formula	symmetry	method	formation energy [eV per atom]	experiment
Be3HN2O3Re	Pm	r2SCAN+rVV10	-1.90	-
As4Mo2NbW2	P4/m	r2SCAN+rVV10	-0.29	-
NiTe8Ti4	P3m1	r2SCAN	-0.74	-
STaTi	Pmm2	r2SCAN	-1.06	-
BaBiPt	P-6m2	r2SCAN	-0.89	-
Ba9K4Na14O18	P4mm	r2SCAN+rVV10	-1.93	-
B9Mg2N9Na4Se16Sn6	P3m1	r2SCAN+rVV10	-1.01	-
P2S32Se31Si31	P1	vdW-DF3-opt2	-0.48	-
SnTi2	P6_3/mmc	r2SCAN	-0.37	-
Al9Ir3Lu2	Cmcm	r2SCAN	-0.91	-
BaCu	P6_3/mmc	r2SCAN+rVV10	-0.02	-
CoIr2	P63/mmc	r2SCAN	0.03	-
Sr2Cd2As3	C2/m	r2SCAN+rVV10	-0.93	-
AlRh2Ti	I4/mmm	r2SCAN	-1.08	-
4Hb-TaS2	P63/mmc	r2SCAN+rVV10	-1.21	TaS2 (hexagonal): formation enthalpy -354 kJ/mol (298 K)
Hf2GeTe2	P-3c1	r2SCAN+D4	-0.86	-
O5Sr2W	P2_1/c	HSE06	-2.66	-
Cu18Ga9GdIn8O36	P-3m1	r2SCAN	-1.41	-
CuO6Ta2	P4_2/mnm	r2SCAN+U+rVV10	-2.62	-
Al8LaSr3	Pmma	r2SCAN	-0.34	-
bismuthinite (Bi2S3)	-	r2SCAN	-0.43	formation enthalpy -143 kJ/mol (298 K)
BaLaCuThS5	Fmmm	r2SCAN	-2.10	-
As12BeCd7P4Si7Sn	P1	B3LYP	-0.20	-
Cr6LaLu3O24	P-1	r2SCAN	-2.45	-